[RPBE//rev-vdW-DF2] reaction 4/3 RuAl(s) + RuCl4(g) → 7/3 Ru(s) + 2/3 [AlCl3]2(g) (remark: this method missed its lab check, putting depositions too far uphill): electronic reaction energy = -4.50 eV, reaction free energy with each gas at 1 bar (200 °C) = -4.16 eV, reaction free energy with each gas at 1 bar (300 °C) = -4.10 eV, reaction free energy with each gas at 1 bar (400 °C) = -4.03 eV
[rev-vdW-DF2] surface reaction HCOOH(ads) + Br(ads) → HCOO(ads) + HBr(ads) on Mo(110): O-H distance in the transition state (breaking bond) = 1.76 Å, H-Br distance in the transition state (forming bond) = 1.53 Å, magnitude of the transition state's imaginary frequency (rigid slab) = 76 cm-1, net Bader charge on the adsorbate in the transition state = -1.35 e, zero-point correction to the forward barrier = -0.14 eV
[HSE] wurtzite ZnO (space group P63mc), In on Zn's site next to a vacancy of Zn, charge 0, spin 1/2, about C1 symmetry, nucleus: Zn with 4 O at 1.92 to 2.01 Å, 2.01 Å from the atom with the most spin: quadrupole coupling eQVzz/h of ⁶⁷Zn = 17.3 MHz, field-gradient asymmetry η = 0.26, net spin on the atom (in its Voronoi cell) = 0.007 electrons, net s spin on the atom (in its PAW sphere) = -0.004 electrons, net p spin on the atom (in its PAW sphere) = -0.007 electrons, net d spin on the atom (in its PAW sphere) = 0.018 electrons
[r2SCAN+rVV10] bare NiSi(010), in the setting Pnma, whose b is the shortest axis, Cl atom (in Cl3OW; bonded to W) of reacted WOCl4 (split into Cl3OW (on Ni and Si) and Cl (on Si)), coverage 0.89 per nm² (remark: the thin slab distorts; the surface is metastable, as it has a lower form; other products may be lower): bond length Cl-W = 2.25 Å, height above the adsorbate-free surface's top heavy atom = 4.0 Å
[rev-vdW-DF2] the reaction SiH2OH* → SiHOH* + H* on Ru(10-11) (remark: not checked against measurements): reaction energy (each species adsorbed separately) = -0.36 eV
[HSE06 on r2SCAN+rVV10 geometries] polar orthorhombic (Pca21) Hf0.75Zr0.25O2 with uncompensated vacancies on 4.69% of the O sites, stress-free, one quasi-random Hf24Zr8O61 cell, uniform polarization reversal through the tetragonal structure (remark: not checked against measurements): switching barrier = 62.4 meV per formula unit
[HSE] alpha-Al2O3 (space group R-3c), substitutional fluorine on the oxygen site neighboring a missing aluminum atom, charge 0, spin 1, about C1 symmetry, nucleus: Al with 6 O at 1.85 to 1.99 Å, 1.86 Å from the atom with the most spin: quadrupole coupling eQVzz/h of ²⁷Al = -2.11 MHz, field-gradient asymmetry η = 0.57, net spin on the atom (in its Voronoi cell) = -0.004 electrons, net s spin on the atom (in its PAW sphere) = -0.002 electrons, net p spin on the atom (in its PAW sphere) = -0.004 electrons
[ωB97M-V with measured sublimation enthalpies and rev-vdW-DF2's formation energy of the solid] reaction IrCl(CO)3(g) + SiHCl3(g) + 3/2 H2(g) → IrSi(s) + 3 CO(g) + 4 HCl(g) (remark: this method missed its lab check): reaction enthalpy at 298 K = 2.01 eV
[ωB97M-V//ωB97X-D3(BJ)] the gas-phase dissociation OsCp⁺ → Os⁺ + Cp (remark: not checked against measurements): dissociation energy at 0 K = 5.56 eV
[DD-PBE0 on HSE06 geometries] monoclinic HfO2 (space group P21/c), interstitial H next to interstitial H, charge -1, spin 1/2, about Ci symmetry, nucleus: Hf with 7 O at 2.05 to 2.25 Å, 4.62 Å from the atom with the most spin, mean of 2 alike (remark: this charge is never the stable one): net spin on the atom (in its Voronoi cell) = 0.006 electrons
[r2SCAN with HSE06 band edges] cubic Y2O3 (space group Ia-3), substitutional ruthenium on the yttrium site, substitutional site 8a, coordination number 6 with O ligands, mean bond length at the site 2.28 Å (remark: such peaks were too low in GaN): emission peak if radiative (hole capture at charge 0) = 2.23 eV
[harmonic transition-state theory on optB88-vdW//rev-vdW-DF2] the reaction Si3H8* → SiH3SiH2SiH2* + H* on Si-terminated hexagonal MoSi2(10-11) (remark: the same calculation in rev-vdW-DF2 missed its lab check on barriers; the saddle has no imaginary mode on a rigid slab; the saddle is mainly another motion than the bond's breaking): log10 of the forward rate constant in s⁻¹ (200 °C) = 8.7, log10 of the forward rate constant in s⁻¹ (300 °C) = 9.2, log10 of the forward rate constant in s⁻¹ (400 °C) = 9.6, log10 of the reaction probability per collision from the gas (300 °C) = -1.9
[r²SCAN] wurtzite Ga0.75Sc0.25N with Gd on 4.17% of the cation sites, stress-free, one quasi-random Ga34Sc12Gd2N48 cell, lowest unconstrained path found for polarization reversal in 48 formula units (remark: not checked against measurements): switching barrier = 82.9 meV per formula unit
[r2SCAN on HSE06 geometries] diamond cubic Si (space group Fd-3m), C on Si's site next to Sb on Si's site, charge 0, spin 1/2, about C3v symmetry, nucleus: Si with 4 Si at 2.35 to 2.37 Å, 3.49 Å from the atom with the most spin, mean of 3 alike (remark: the isotropic part lacks core polarization): isotropic ²⁹Si hyperfine coupling a = -12.3 MHz, axial ²⁹Si hyperfine coupling b (A∥ = a + 2b) = -0.89 MHz
[r²SCAN] non-crystalline InGaZnO4 formed by cooling at 3 kelvin per picosecond, Ga atom (bonded to 4 O; 3.08 Å from the defect) at interstitial H (charge -1; as H on metal; nearest metals Zn at 1.8 Å, In at 2.0 Å, Zn at 2.1 Å, Ga at 3.1 Å and Ga at 3.4 Å) (remark: not checked against measurements; a learned potential made the glass; usually not the lowest form at this charge; includes a lasting rearrangement of the glass; without the cell's charged background, about 0.2 eV higher per unit of positive charge; with the core hole its sign may differ): initial-state Ga 1s binding-energy shift (relative to its element's mean in the defect-free film) = 0.17 eV, initial-state Ga 1s binding-energy shift (relative to the same atom without the defect) = 0.00 eV
[GGA-PBEsol] α-cristobalite SiO2(101) with 4.9 single silanols per nm², band of the O-H stretch of hydrogen-bonded OH bonded to Si (2 modes per cell) at the reacting site before the step Hf-O-H* + HfCl4 → Hf-O-HfCl3* + HCl (earlier: HfCl4 binds at O-H and loses Cl as HCl, then H2O replaces the grafted group's Cl with OH, releasing HCl (three times)), 1.6 nm² cell (remark: not checked against measurements; rough, from few k-points): infrared intensity (per cell, summed over both in-plane directions) = 3500 km/mol